| Compound | Case | Theory | Remark | Result |
|---|---|---|---|---|
| low quartz (silica) | C_{O}-As_{Si} associate, charge 0, spin 1/2, about C1 symmetry, nucleus: As with 2 O at 1.79 to 1.80 Å and 1 C at 1.89 Å, part of the defect, 1.89 Å from the atom with the most spin | DD-PBE0 on HSE06 geometries | - | ⁷⁵As nuclear quadrupole coupling constant -315 MHz; Voronoi atomic spin population ρ 0.016 electrons |
| wet-chemical oxidation of the Si-H bond in a SiH₂(SiH₃)-H cluster representing silicon by aqueous HO₂⁻ | 3 additional explicit water molecules, 1 M etchant, stepwise oxidation | ωB97M-V/C-PCM//B3LYP-D4 | this method missed its lab check | ΔG‡ at 25 °C (maximum rise in G from the reactants or any prior minimum) 77.7 kJ mol⁻¹; common logarithm of the transition-state theory (TST) rate per bond per second in 1 molar etchant at 25 °C -0.8 |